Computed values

formula	space group	functional	number of electrons in occupied 4p states per Rb atom	normalized first moment of the occupied Rb 4p projected density of states about the VBM [eV]	number of electrons in occupied 6s states per Bi atom	normalized first moment of the occupied Bi 6s projected density of states about the VBM [eV]	number of electrons in occupied 6p states per Bi atom	normalized first moment of the occupied Bi 6p projected density of states about the VBM [eV]
monoclinic Rb₂BiSbO₄	C2	r²SCAN	6.0	-10.17	1.6	-8.87	1.6	-3.29